Calculations on a recoiling N atom in Si2N2O (sinoite structure, axes c < b < a, bonded to 3 Si, 200-atom cell at 0 K, kicked along [-0.17 1 -0.64], 54° from pointing at a bonded neighbour, on a line that passes 1.4 Å from the Si atom 1.0 Å ahead, one trajectory after a recoil of 17.2 eV) with r2SCAN (remark: not checked against measurements) yield a stored energy of the relaxed damage of 7.34 eV.

With HISS, we obtain for oxygen interstitial close to the amorphous ZrO2/amorphous Al2O3 interface (5.5 Å into the amorphous Al2O3 from interface 1, bonded to 2 Al + 1 O at charge 0, bonded to 4 Al at charge -2) (remark: one site in one model; includes a wider rearrangement of the stack; not converged with the cell's size; the same calculation in HSE06 missed its lab check) an effective correlation energy U for defect charge q = -1 of -0.15 eV.

With LAK on r2SCAN geometries, we obtain for a Zn atom (neighbours O at 1.85, 1.90 and 1.95 Å; nearest metal Zn at 2.87 Å; 2.6 Å from the defect) at an O vacancy (charge +2; the missing O was bonded to 2 Ga and 2 Zn; nearest metals Zn at 2.1 Å, Ga at 2.2 Å, Ga at 2.5 Å, Zn at 2.6 Å and Zn at 3.1 Å) in amorphous GaZnO_x (Ga/Zn = 1/2) (remark: such values missed their lab check; a learned potential made the glass; includes a lasting rearrangement of the glass) an electric quadrupole interaction constant C_Q(⁶⁷Zn) of 51.3 MHz and an asymmetry parameter of the nuclear quadrupole interaction of 0.63.

With r2SCAN+rVV10, we obtain for the etch step (*O)2Si(OH)2 + HF(g) + NH3(g) → (*O)2SiF(OH) + H2O(g) + NH3(g) (HF replacing OH, with NH3 as the proton's relay) on α-quartz SiO2(0001) with 9.7 Q2 silanols (OH groups) per nm² (1.44 nm² cell) (remark: the saddle covers only a later part of the step; the saddle may be that of another motion) a ZPVE correction to the activation barrier from the adsorbed state of -0.03 eV and a zero-point contribution to the energy of the transition state above the separated reactants of 0.20 eV.

With PBE0-D3(BJ)//ωB97X-D3(BJ), we obtain for the gas-phase dissociation WCl5(OtBu) → WCl4(OtBu) + Cl (remark: not checked against measurements) a bond strength (BDE, 0 K) of 2.35 eV.

Calculations on the band of the antisymmetric C-H stretch of CH3 bonded to N (2 modes per cell) at the reacting site after the step SiMe3(NMe2) → SiMe3* + NMe2* on bare molybdenum (110) substrate (1.1 nm² cell) with PBEsol (remark: such values missed their lab check in r2SCAN+rVV10; the product may have lower forms) yield an intensity-weighted band centre (harmonic) of 2942 cm^-1.

With LAK on r2SCAN geometries, we obtain for an In atom (bonded to 5 O; 3.87 Å from the defect) at an O vacancy holding one H (charge -1; as H on metal; the missing O was bonded to 2 In, 1 Ga and 1 Zn; nearest metals In at 2.1 Å, Zn at 2.1 Å, Ga at 2.3 Å, In at 2.9 Å and Ga at 3.4 Å) in amorphous phase of In-Ga-Zn-O with 2:3:1 cation stoichiometry (remark: such values missed their lab check, which had only other elements; a learned potential made the glass; it may ionize in a larger cell; metals trap two of the electrons, and in HSE06 such forms are almost never as stable as charge +1) an indium-115 quadrupolar coupling C_Q of 192 MHz.

With PBEsol ΔSCF on HSE06 geometries, we obtain for a Si atom (bonded to 3 O at 1.64 to 1.65 Å and 1 Si at 2.36 Å; 1.3 Å from the defect's centre; 1.0 Å into the amorphous SiO2 from the interface) at a regular Si-Si bond with added F (charge -1; 0.3 Å into the amorphous SiO2 from the interface) in a stack of Si(001)–SiO2 interface (remark: atoms' shifts narrowly missed their lab check; one small model of the interface; the passivant doesn't stay bonded at the defect; the frozen core made Si's shifts 12% too large in test molecules) a Si 2p binding energy shift with respect to the same atom without the defect of -0.43 eV, a Si 2p binding-energy shift excluding final-state screening, vs. the same atom with no defect of -0.42 eV and a core-hole screening contribution to the Si 2p shift with respect to the same atom in the absence of the defect of -0.01 eV.

With r2SCAN, we obtain for a Ga–H defect pair (Ga_{Mg}–H_{i}) in MgO (magnesium monoxide) (charge 0, C3v symmetry, local vibrational mode: the highest of 2, mainly a stretch of Ga-H) a deuterium isotopic shift Δν in the harmonic approximation (D substituted for the defect H) of -666.7 cm^-1 and a ν(H)/ν(D) (harmonic, H → D at the defect) of 1.402.

With DD-r2SCAN, we obtain for an Al–Ta defect pair (AlZr–TaZr) in monoclinic zirconium(IV) oxide (in its lowest form at each charge) (remark: not checked against measurements) a relaxation volume (charge state -1, electron reservoir at the VBM) of -5.3 Å^3 and a ΔV_rel (q = -1, E_F = E_C) of -5.6 Å^3.

With PBE0-D3(BJ) on a saddle from the learned potential OrbMol-v2, we obtain for the gas-phase reaction MoOCl4 + Si(OH)3(Si(OH)3) → MoO(Si(OH)3)Cl3 + SiCl(OH)3 (second reactant: a molecular model of an oxygen vacancy, which is an Si-Si bond; surface modeled: silica) (remark: not checked against measurements; DFT didn't confirm this saddle) a singlet TS electronic energy with respect to the isolated reactants of 97.1 kJ/mol.

With HSE06, we obtain for a Si vacancy near the interface of HfO2 on Si(001) (3.0 Å into the Si from interface 2, the lower (001) face of Si against HfO2, at a site bonded to 4 Si) (remark: one site in one model; a broken-symmetry spin state; this method missed its lab check) an energy of the 0/-1 charge transition level above the valence-band maximum of silicon of 0.74 eV, an E_CBM(Si) − ε(0/-1) of 0.39 eV, a thermodynamic charge-state transition energy (0/-1) measured from the valence band top of amorphous HfO2 of 3.57 eV and a CTL (0/-1) depth below the a-HfO2 CBM of 1.98 eV.